the first transition state in the aqueous oxidation of the Si-H bond of SiH2(CH3)-H (a cluster model of hydrogen-rich SiC or SiCO) by HO2⁻, 3 further explicit waters, etchant at 1 mol/L, multistep oxidation; at this point: Si-O forms by ωB97M-V/SMD//B3LYP-D4 → Wiberg bond order between the central Si and the leaving H 0.85, IAO net charge q(Si) of the central atom 0.82 e, partial charge on the leaving hydrogen from intrinsic atomic orbital analysis -0.24 e, Wiberg bond order of the Si–O bond being formed 0.16
o-HfO₂ (Pca2₁), F-Y pair (F_O–Y_Hf), most favourable atomic arrangement for each defect charge by HSE06 hybrid DFT (remark: not checked against measurements) → relaxation volume ΔV_rel of the +1 charge state, Fermi energy at the valence band edge 7.4 Å3, ΔV_rel (q = +1, EF = EC) 8.8 Å3
amorphous indium zinc oxide with an atomic In:Zn ratio of 1:5, O atom (bonded to 4 Zn; 2.66 Å from the defect) at interstitial H (charge -1; as a hydroxyl; nearest metals Zn at 2.4 Å, Zn at 2.4 Å, Zn at 2.5 Å, Zn at 2.6 Å and Zn at 2.6 Å) by HSE06 on r²SCAN geometries (remark: such values missed their lab check; a learned potential made the glass; it may ionize in a larger cell; metals trap two of the electrons, and in HSE06 such forms are almost never as stable as charge +1; includes a lasting rearrangement of the glass) → nuclear quadrupole coupling constant C_Q of ¹⁷O -1.73 MHz
B_Ta in a-Cu₅₀Ta₅₀, avg. over sites by PBEsol on r²SCAN geometries (remark: not checked against measurements; a learned potential made the glass; only 2 sites gave a value) → E_f of the substitutional defect relative to bulk B and bulk Ta 0.60 eV
the reaction CoI2* → CoI* + I* on Co/Si-terminated CoSi2(110) by rev-vdW-DF2 (remark: this method puts whole depositions too far uphill) → reaction energy E_rxn, non-interacting separate adsorbates -1.03 eV
ZnO (P63mc) with Tl on 2.78% of the Zn sites (1.2×10²¹ cm⁻³), periodic array of neutral dopants, at the undoped r2SCAN lattice, no spin-orbit coupling by HSE06 on r²SCAN geometries (remark: not checked against measurements; its carriers are neither clearly free nor bound) → calculated average energy of the spin-majority Tl s gap state, referenced to the valence-band maximum 2.22 eV, calculated bottom of the Tl s in-gap level in the majority-spin channel, referenced to the valence band maximum 2.22 eV, calculated upper band edge of the in-gap Tl s level (majority spin) above the VB edge 2.22 eV, electron filling of the spin-majority Tl s-derived gap level 100 %, Tl character of the majority-spin Tl s level in the band gap 35 %
α-quartz GeO₂ (P3₁21), F-vacancy pair (F_O–V_Ge), charge -1, atom: O with 1 O at 1.48 Å and 1 Ge at 1.82 Å, part of the defect by PBEsol ΔSCF on r²SCAN geometries (remark: such values missed their lab check; less sure, as charge may have moved towards the hole) → binding-energy shift of the O 1s photoemission peak from its position in the defect-free material 0.64 eV
periclase (MgO), Ga-on-Mg substitution (Ga_Mg), total magnetic moment 1 μB for q = 0 and 0 μB for q = -1 by r2SCAN meta-GGA (remark: one charge is never the lowest (negative U)) → total mass-weighted distortion ΔQ (0/-1) 1.46 amu^½ Å, maximum displacement of any atom between the q = 0 and q = -1 geometries 0.13 Å
Pca2_1 ZrO₂:Mg with 3.12% Mg on the cation sublattice and 1.56% compensating plus 1.56% uncompensated V_O on the O sublattice, zero external stress, random alloy modelled by one Zr₃₁MgO₆₂ SQS by r2SCAN meta-GGA (remark: not checked against measurements) → calculated band-gap energy (counting any defect levels) 1.76 eV
galena (PbS) (Fm-3m), interstitial As by r²SCAN+rVV10 with HSE06 band edges (remark: a lower state may be missing; this method missed its lab check on levels) → ZPL of the conduction-band-to-defect transition (initial charge state 0) 0.49 eV, relaxation energy E_rel (electron capture, initial charge 0) 0.28 eV, mean energy of the phonons coupled to electron capture by a center of charge 0 18 meV, configuration-coordinate crossing-point barrier for electron capture by the 0 charge state 0.04 eV
hydroxylated cubic bixbyite Y₂O₃(111) (3.1 bridging OH/nm²), surface Y atom (bonded to 6 O, and to O of the adsorbate; 1.5 Å below the adsorbate-free surface's top heavy atom; one of 2 alike) beside reacted HCOOH (split into CHO2 (on Y) and H (on O)), surface concentration Γ = 0.52 nm⁻² by PBEsol ΔSCF on r²SCAN+rVV10 geometries (remark: its lab check passed, but had no case like this; its calibration, in a metal, may not carry over; other products may be lower; less sure for a transition metal in a compound) → Y 3d5/2 core-level binding energy (CLBE, from the surface's pre-adsorption vacuum level, aligned to one measured peak) 160.35 eV
Mo_3 cluster on the clean m-ZrO₂(-111) surface, lowest-energy flat-lying configuration by r²SCAN+rVV10 (remark: the flat form isn't level) → d_min(Mo-Mo) in the cluster 2.16 Å, shortest bond length to surface O 2.07 Å, qB(cluster) 0.68 e, cluster net spin magnetic moment from Hirshfeld analysis 0.1 μB, adhesion energy relative to the free cluster frozen in its supported geometry (positive = bound) 5.25 eV
aqueous [Ti(C2H5NO2)(OH)(H2O)4]²⁺, octahedral, doublet, ligand bound by 1 carboxyl O, protonated at amine N; ligand, in any protonation state: glycinate by B3LYP-D4/C-PCM with no outer waters → highest harmonic frequency 3827 cm⁻¹
aqueous [Ce(C₉H₆NO)(H₂O)₆]²⁺ ion, square antiprismatic, doublet, ligand bound by 1 phenolic O and 1 ring N; ligand, in any protonation state: 8-hydroxyquinolinate by ωB97M-V/SMD//B3LYP-D4 with no outer waters → Wiberg bond index between Ce and the ligand's phenolic O 0.61, Wiberg bond index (WBI) for Ce–N(ligand ring) 0.31, minimum Ce–water Wiberg bond order 0.27, highest WBI among the Ce–H2O bonds 0.30
amorphous gallium zinc oxide with an atomic Ga:Zn ratio of 2:1, Zn atom (bonded to 5 O at 1.94 to 2.50 Å), melt-quench model no. 5, without defects by r2SCAN meta-GGA (remark: such values missed their lab check; a learned potential made the glass) → ⁶⁷Zn C_Q 25.2 MHz, asymmetry ηQ of the quadrupole coupling tensor 0.67
dissociation of adsorbed NH₃ into adsorbed NH₂ and H on PF₃-precovered Ir(111) (2.9 PF₃ per nm²), A = 1.03 nm² by harmonic transition-state theory on r²SCAN+rVV10//rev-vdW-DF2 (remark: the same calculation in rev-vdW-DF2 missed its lab check on clean surfaces' barriers; any barrier to entering the layer is left out) → log10 of the reactive sticking coefficient at 300 °C, neglecting site blocking by the layer -1.9